Calculations on Ta4TiCrFe2 [P4/mmm] (on the lattice of Ta4TiNbFe2) with DFT (r2SCAN) (remark: doubtful) yield a net magnetic moment μ of 0.09 μ_B/atom.